First-principles data

formula	symmetry	case	method	remark	result	measured
rhombohedral HfSnO4	R-3m, rhombohedral	-	GGA-PBEsol	-	length of lattice vector a 3.518 Å; lattice constant c 18.11 Å; mass density 9.273 g/cm3; ⟨dNN⟩ 2.171 Å	-
monoclinic TaW3Si8	C2/m, monoclinic	-	GGA-PBEsol	-	average DOS within approximately ±0.4 eV of the Fermi level 0.211 states/eV per atom	-
trigonal Rb2Ni2Ge2O7	P-31m, trigonal	-	PBE+U	-	net magnetization 0.00 μB per atom	-
NaCl-type rubidium bromide	-	at 2 GPa	LDA	-	calculated electronic band gap 4.59 eV	RbBr (Fm-3m) at ambient pressure: band gap = 7.7 eV (single crystal)
monoclinic TaNbBi2	Cm, monoclinic	-	PET-OMAD-S (machine-learned potential)	-	lowest optical phonon frequency at Γ (imaginary shown as negative) 54.62 1/cm	-
trigonal Al3Nb3C4	P3m1, trigonal	-	GGA-PBEsol	doubtful: the average over energy may be far from the value at the Fermi level itself, and can even change the other way	average DOS within approximately ±0.2 eV of the Fermi level 0.571 states/eV per atom	-
O3-NaScO2	R-3m	+2.4% uniaxial strain along [0001], other dimensions held	mBJ	-	calculated electronic band gap 5.42 eV	-
β-GaAlO3	-	-	GGA-PBE	-	ΔHf -2.43 eV per atom	-
orthorhombic Cu6SnSb	Pmm2, orthorhombic	-	BLYP	doubtful: it relaxed to a cell whose proportions differ from the given one's by over 8%	lowest optical phonon frequency at Γ (imaginary shown as negative) 48.54 1/cm	-
rhombohedral BaMgTi2O6	R3m, rhombohedral	-	GGA-PBE	-	directionally averaged hole effective mass (harmonic mean) 1.498 mₑ	-
cubic Cs2AgAlF6	Fm-3m, cubic	-	GLLB-SC	doubtful	directionally averaged hole effective mass (harmonic mean) 6.122 mₑ	-
monoclinic BaMnAsCl	Cm, monoclinic	+3.6% biaxial strain parallel to (001)	rev-vdW-DF2	-	maximum first-shell bond length around arsenic 2.689 Å; out-of-plane strain normal to (001) -3.046 %	-